## TeTi2 [No. 139]
HSE results
density of states within about 0.2 eV of the Fermi level: 0.501 states/eV per atom
mean Fermi velocity: 5.408 10⁵ m/s

## Ru2SiTi, (110) thin film, around 15 angstroms thick, outermost silicon swapped out for tin
HSE results
density of states within about 0.2 eV of the Fermi level: 0.224 states/eV per atom

## Ag2BaInMg [No. 119], (100) slab, thickness t = 6.8 Å
LDA results
remark: doubtful
density of states within about 0.2 eV of the Fermi level: 0.484 states/eV per atom

## TiCr2, (10-10) film, about 8 Å thick, with Mn for the outermost Cr
LDA results
density of states within about 0.2 eV of the Fermi level: 1.150 states/eV per atom
spin polarisation near the Fermi level: 0.28 %
largest spin moment on one atom: 2.742 μB

## TaW6, (10-10) thin film, thickness ≈ 10 Å, indexed as {541} in the underlying cubic cell
HSE results
density of states within about 0.2 eV of the Fermi level: 0.466 states/eV per atom

## Cu3Ni4Zn [No. 139], (100) slab, thickness t = 5.9 Å
HSE results
remark: doubtful
density of states within about 0.2 eV of the Fermi level: 0.302 states/eV per atom

## Hf5PtZn4 [No. 123]
r²SCAN results
density of states within about 0.2 eV of the Fermi level: 0.513 states/eV per atom

## Al2AuGaLa, (100) thin film, thickness ≈ 9 Å, indexed as {100} in the underlying tetragonal cell, Sn substituted for the outermost Al
HSE12s results
density of states within about 0.2 eV of the Fermi level: 0.336 states/eV per atom